| formula | symmetry | theory | remark | calculated offset of the lowest direct gap above the band gap from the TASK meta-GGA [eV] |
|---|---|---|---|---|
| zinc-blende ZnS | F-43m | TASK | - | 0.00 |
| Y2MgSe4 | Fd-3m | TASK | - | 0.00 |
| LaVO4 | P21/c | TASK | - | 0.07 |
| KLaO₂ | R3̄m | TASK | - | 0.00 |
| Ba₂ZnO₃ | C2/c | TASK | - | 0.01 |
| ScAl₂CON | R3̄m | TASK | - | 0.39 |
| ordered Cd₀.₂Zn₀.₈S | I4̄ | TASK | - | 0.00 |
| wurtzite AlN | P63mc | TASK | - | 0.00 |
| GaAl2P3 | Pmn21 | TASK | - | 0.00 |
| Sr₂YAg₅S₆ | C2/m | TASK | - | 0.03 |
| brown phase BaNd₂CuO₅ | - | TASK | 4f levels left out | 1.00 |
| BaCaSi | Pnma | TASK | - | 0.00 |
| ordered Ga₀.₇₅Al₀.₂₅N | Pm | TASK | - | 0.00 |
| YZn₃P₃ | P6₃/mmc | TASK | - | 1.12 |
| CaBe₂N₂ | I4/mcm | TASK | - | 0.11 |
| LiNbO3-type ZnSnO₃ | R3c | TASK | - | 0.00 |
| kesterite-type CuZn₂InS₄ | - | TASK | - | 0.00 |
| BaZn₂O₃ | Immm | TASK | - | 0.57 |
| LiScTe2 | P-3m1 | TASK | - | 0.66 |
| chalcopyrite BeGeN₂ | - | TASK | - | 0.07 |
| ferroelectric LiNbO₃ | R3c | TASK | - | 0.08 |
| FeSi₄P₄ | P1 | TASK | - | 0.26 |
| MgGaAlS4 | I-4 | TASK | - | 0.20 |
| Ba₂SrTeO₆ | R3̄ | TASK | - | 0.10 |
| YAlTeO6 | P312 | TASK | - | 0.28 |
| spinel MgRh₂O₄ | - | TASK | - | 0.00 |
| Sr₂Si₅N₈ | Pmn2₁ | TASK | - | 0.00 |
| MgCd₂Se₂S | Cmc2₁ | TASK | - | 0.00 |
| Na3CuO2 | Ibam | TASK | - | 0.08 |
| Cs2SeS | P21/c | TASK | - | 0.05 |
| AsO₂ | Pnma | TASK | - | 0.09 |
| Ca₂LaTaO₆ | Pc | TASK | - | 0.16 |